Computed values

| Formula | Symmetry | Case | Functional | Remark | Result |
|---|---|---|---|---|---|
| cubic diamond (carbon) | - | C(i)-B(C) pair, charge 0, spin 1/2, about Cs symmetry, nucleus: C with 4 C at 1.44 to 1.58 Å, 2.2 Å from the atom with the most spin, mean of 2 alike | PBEsol on HSE06 geometries | - | ¹³C isotropic hyperfine parameter a_iso 70.2 MHz; dipolar part of the ¹³C hyperfine interaction, (A∥ − A_iso)/2 5.89 MHz; net spin within the atom's Voronoi cell 0.045 electrons |
| interstitial oxygen near the interface between amorphous Al2O3 and the underlying amorphous SiO2 | - | d = 2.0 Å from interface 1 into a-Al2O3, first shell: 1 Al / 1 O (charge +1), 3 Al (charge -2) | HSE | one site in one model; includes a wider rearrangement of the stack; not converged with the cell's size; its depth differs with its charge; this method missed its lab check | ε(0/-2) − E_VBM, a-Al2O3 1.56 eV; E_C − E_t (0/-2, a-Al2O3) 3.88 eV; ε(0/-2) − E_VBM, a-SiO2 2.08 eV; E_C − E_t (0/-2, a-SiO2) 5.39 eV |
| 4H-SiC | P63mc | Pt on Si's site, 4H polytype, charge 0, spin 1, on the hexagonal site of Si, about Cs symmetry, nucleus: Pt with 4 C at 2.03 to 2.09 Å, part of the defect and with the most spin | HSE | transition-metal guests' couplings missed their lab check; the ground state is unsure; much of the isotropic part may be the PAW potential's error; the orbital term is left out, and may be large | isotropic hfcc for ¹⁹⁵Pt -554 MHz |
| boron monophosphide | F-43m, cubic | stretched along [100], otherwise unconstrained | GGA-PBEsol | the same calculation in r2SCAN missed its lab check; in r2SCAN an instability sets in before the peak | ideal tensile strength (first maximum of the true stress) 70.0 GPa |
| bixbyite diindium trioxide | - | Cr(In) center, C2 In site, neutral charge state, 3 unpaired electrons, 1e20 cm⁻³ defects, 300 K, relaxation-time approximation | HSE06 (partly with r²SCAN force constants) + T-matrix and Boltzmann transport | the same calculation in r2SCAN missed its lab check; leaves out scattering by the defect's spin or reorientation | frequency at which the cumulative κ_L reaches 50% of its total 1.5 THz; phonon mean free path Λ corresponding to a normalized cumulative thermal conductivity of 50% 120 nm |
| a-In–Ga–Zn–O with cation ratio In:Ga:Zn = 5:1:6 | - | Zn atom (bonded to 4 O; 3.88 Å from the defect) at interstitial H (charge -1; as H on metal; nearest metals Zn at 1.6 Å, Zn at 1.9 Å, In at 2.0 Å, Zn at 2.2 Å and In at 3.4 Å) | LAK on r²SCAN geometries | such values missed their lab check; a learned potential made the glass; usually not the lowest form at this charge | zinc-67 quadrupolar coupling C_Q -10.0 MHz |
| unpassivated a-InGaZnO4 surface | - | reaction SiCl4 → SiCl3* + Cl* (dissociative adsorption), in-plane supercell area of 1.16 nm² | r²SCAN+rVV10 | this method missed its lab check on barriers; one patch of a glass that a learned potential made | forward barrier from the adsorbed state 0.23 eV; saddle-point energy relative to the reactant asymptote -0.83 eV; activation barrier for the reverse reaction 2.17 eV; overall energy barrier (largest rise from any state to a subsequent one) 0.23 eV |
| α-cristobalite SiO2(101) with 2.4 OSiMe3 and 2.4 OH per nm² | - | Al atom (bonded to H and 2 C, and to O of the surface) of intact adsorbed AlHMe2, coverage 0.61 per nm² | r²SCAN ΔSCF on r²SCAN+rVV10 geometries | its lab check passed, but had no case like this; one of several forms of this termination; its calibration, in a metal, may not carry over | Al 2p3/2 BE (vs. E_vac of the adsorbate-free surface, one-point calibration to experiment) 77.53 eV |